Simulation summary

An ordered monolayer of the alkyne C20H38 (Ge-H* + R-C≡CH → Ge-CH=CHR*, R = octadecyl) on Ge(111) with a full monolayer of atomic H in atop positions (4.81 molecules per nm², 2 per cell) was studied in r2SCAN+rVV10 on rev-vdW-DF2 geometries (remark: not checked against measurements), where its reaction energy per molecule relative to the uncoated surface and gas-phase molecules (negative = favorable) equals -3.59 eV. An ordered monolayer of the thiol C8H18S (R-SH → RS* + ½ H2, R = octyl) on clean niobium (110) surface (4.34 molecules per nm², 1 per cell) was studied in optB88-vdW on rev-vdW-DF2 geometries (remark: not checked against measurements), where its reaction energy per molecule relative to the uncoated surface and gas-phase molecules (negative = favorable) equals -3.54 eV. An ordered monolayer of the phosphonic acid C11H25O4P (R-PO(OH)2 → RPO3H* + ½ H2, R = 11-hydroxyundecyl) on clean silver (111) surface (4.63 molecules per nm², 1 per cell) was studied in r2SCAN+rVV10 on rev-vdW-DF2 geometries (remark: not checked against measurements), where its reaction energy per molecule relative to the uncoated surface and gas-phase molecules (negative = favorable) equals -2.33 eV and its work function Φ of the uncoated substrate equals 4.53 eV. An ordered monolayer of the phosphonic acid C4H11O3P (R-PO(OH)2 → RPO3* + H2, R = butyl) on clean rhodium (111) surface (4.6 molecules per nm², 2 per cell) was studied in BEEF-vdW on rev-vdW-DF2 geometries (remark: not checked against measurements), where its reaction energy per molecule relative to the uncoated surface and gas-phase molecules (negative = favorable) equals -0.41 eV and its work function Φ of the uncoated substrate equals 5.36 eV.